MACE-MPA-0 (machine-learned potential) predicts that orthorhombic ordered Cs$_{0.5}$Rb$_{0.5}$CdSb$_{0.5}$As$_{0.5}$ (space group Imm2, No. 44) has an isotropic aggregate V$_S$ of 1.383 km/s and a Debye temperature (elastic) of 139.6 K.

hybrid DFT (HSE06) gives a neutral zinc-on-tellurium antisite defect ($\mathrm{Zn_{Te}}$) in hexagonal ZnY$_6$Te$_2$ (space group P$\bar{6}$2m, No. 189) (27-atom simulation cell) a mean density of states in a window of roughly ±0.4 eV centred on E$_F$ of 0.951 states/eV per atom.

DFT (r2SCAN) predicts that the (100) surface of W2Mo13 (space group P-1) (10.2 Å film) has a surface energy σ of 3.36 J m-2.

PBEsol+D3(BJ) predicts that Si2SSe3 (space group Cm) has a direction-averaged optical dielectric constant of 4.931 and a long-wavelength refractive index n$_∞$ averaged over polarisation directions of 2.221.

hybrid DFT (HSE06) predicts that iron on the ruthenium site ($\mathrm{Fe_{Ru}}$) in hexagonal RuBaO$_3$ (space group P6$_3$mc, No. 186) (Fe doping level: 25%) has a total spin magnetic moment of the cell of 6 Bohr magnetons and a largest atomic spin magnetic moment of 1.781 Bohr magnetons.

DFT-LDA gives monoclinic MoSnSe$_4$ (space group Cm, No. 8) (remark: doubtful: it includes the strain energy of another functional's geometry) a ΔH$_f$ of -0.27 eV atom⁻¹.

DFT (r2SCAN) predicts that a (010)-oriented monoclinic NiHf$_2$Ge$_2$ surface (space group C2/m, No. 12) (film thickness 7.8 Å) has a ⟨d$_{NN}$⟩ of 2.494 angstrom, a separation of the film's two opposite outermost atomic planes of 6.403 angstrom and a smallest interatomic separation of 2.268 angstrom.

DFT (PBEsol) predicts that tetragonal Ir$_5$Ru$_4$V$_4$ (space group I4/m, No. 87) (remark: without LO-TO splitting) has a maximum zone-center phonon frequency (no LO-TO splitting) of 274 cm⁻¹.